Th3P4-type As4Th3, (100)-oriented surface by DFT-r2SCAN -> surface energy per unit area 1.21 J/m^2
monoclinic MoNb2O8 (#8) by DD-r2SCANH with spin-orbit coupling -> DD-r2SCANH minimum direct gap minus fundamental gap 0.56 eV